Computed values

SevenNet-0 (machine-learned potential) run on GeSiO4 in C2221 finished: volume per atom = 16 Å^3/atom
vdW-DF-cx run on hexagonal germanium carbide in P6₃/mmc (remark: doubtful: it includes the strain energy of another functional's geometry) finished: energy difference ΔE with respect to the Imm2 phase = 443.3 meV per atom
DFT-PBE run on orthorhombic CuMgP in Pnma finished: maximum first-shell Cu–neighbour separation r_max = 2.477 angstrom
DFT-PBEsol run on rhombohedral Ga₃GdB₃ in R3m (remark: doubtful) finished: density of states N(E) averaged over approximately EF ± 0.2 eV = 0.627 states/eV per atom, spin polarisation in the vicinity of the Fermi level = -68.89 %